Simulation summary

We ran RPBE on r²SCAN geometries on Ga on Si's site in Mo3Si (Pm-3n) (remark: not checked against measurements) and found that its dissolution energy of Ga with elemental bulk Ga and Si as reference states is 0.60 eV.

We ran PBEsol on r²SCAN geometries on W interstitial in hydrogenated amorphous silicon nitride (a-SiN:H, 20 at.% H) (total cell charge 0, mean over cells of the lowest-energy site) (remark: not checked against measurements; the glass is a bond-switching model) and found that its solution energy with bulk tungsten as the reference state is 2.32 eV and its solution energy relative to an isolated W atom is -6.82 eV.

When Fe on Zr's site in ZrB2 (P6/mmm) is calculated with optB86b-vdW on r²SCAN geometries (remark: not checked against measurements; may not be converged with the cell's size), the dissolution energy of Fe with elemental bulk Fe and Zr as reference states is 4.08 eV.

When S bound to a monovacancy in Co (#225) (FM, S coordinated by 12 Co, including the vacancy formation energy, relative to S2 gas) is calculated with RPBE (remark: not checked against measurements), the heat of solution without zero-point correction is 0.45 eV.